| compound | method | remark | result |
|---|---|---|---|
| triclinic In4Sn3O12(001)/cubic Li2Se(111) heterointerface | r2SCAN+rVV10 with HSE06 band edges | - | valence offset (film less substrate) -2.43 eV; conduction offset (film less substrate) -3.33 eV |
| CuW on amorphous SiO2 | r2SCAN | a learned potential made the glass | effective work function 4.079 eV; work function of the parted electrode 4.209 eV; unrelaxed work of separation 0.893 J/m² |